Simulation summary

Task: estimate the r2SCAN meta-GGA result for chlorine in an interstitial position in tetragonal AlTiN₂ in I4₁/amd (Cl replaces N and the displaced N goes off-lattice (lowest-energy site), neighbours 3 Al/3 Ti/5 N).
Answer: nearest Cl–Al separation 2.26 Å, nearest Cl–Ti separation 2.31 Å, nearest Cl–N separation 2.79 Å and off-center displacement of Cl from the vacancy at the nearest ideal N site 0.08 Å